Simulation summary

wurtzite AlN (space group P63mc), Y on Al's site next to a vacancy of N, charge -2, spin 1/2, about Cs symmetry, nucleus: N with 4 Al at 1.84 to 1.97 Å, 3.73 Å from the atom with the most spin, mean of 2 alike by DFT-HSE06 -> isotropic hyperfine parameter A$_{iso}$ of ¹⁴N 2.92 MHz, axial part b of the ¹⁴N hyperfine interaction (A∥ = a$_{iso}$ + 2b) 0.58 MHz, ¹⁴N quadrupole coupling constant e²qQ/h -0.28 MHz, EFG asymmetry (V$_{xx}$ − V$_{yy}$)/V$_{zz}$ 0.40, spin-up minus spin-down electron count in the atom's Voronoi cell 0.008 electrons, PAW-sphere s spin population of the atom 0.001 electrons
GaN, F$_\text{i}$-Al$_\text{Ga}$ associate, charge 0, spin 1/2, about Cs symmetry, nucleus: N with 4 Ga at 1.93 to 1.97 Å, 2.69 Å from the atom with the most spin by r2SCAN on HSE06 geometries (remark: this charge is never the stable one; in a test radical the isotropic part was over 25% off the all-electron value) -> isotropic hyperfine parameter A$_{iso}$ of ¹⁴N 17.9 MHz, axial part b of the ¹⁴N hyperfine interaction (A∥ = a$_{iso}$ + 2b) 4.66 MHz
c-BN, B$_\text{N}$ center, charge +1, spin 1/2, about Cs symmetry, nucleus: N with 4 B at 1.54 to 1.59 Å, 2.39 Å from the atom with the most spin by DFT-HSE06 (remark: the ground state is unsure) -> isotropic hyperfine parameter A$_{iso}$ of ¹⁴N 8.37 MHz, axial part b of the ¹⁴N hyperfine interaction (A∥ = a$_{iso}$ + 2b) 3.10 MHz, ¹⁴N quadrupole coupling constant e²qQ/h 0.73 MHz, EFG asymmetry (V$_{xx}$ − V$_{yy}$)/V$_{zz}$ 0.76, spin-up minus spin-down electron count in the atom's Voronoi cell 0.046 electrons, PAW-sphere s spin population of the atom 0.003 electrons
β-Si$_3$N$_4$ (space group P6$_3$/m, no. 176), Ge$_\text{Si}$-C$_\text{Si}$ associate, charge +1, spin 1/2, about C1 symmetry, nucleus: N with 2 Si at 1.72 to 1.73 Å, with the most spin by DFT-HSE06 -> isotropic hyperfine parameter A$_{iso}$ of ¹⁴N 24.7 MHz, axial part b of the ¹⁴N hyperfine interaction (A∥ = a$_{iso}$ + 2b) 37.2 MHz, ¹⁴N quadrupole coupling constant e²qQ/h 5.07 MHz, EFG asymmetry (V$_{xx}$ − V$_{yy}$)/V$_{zz}$ 0.63, spin-up minus spin-down electron count in the atom's Voronoi cell 0.781 electrons, PAW-sphere s spin population of the atom 0.019 electrons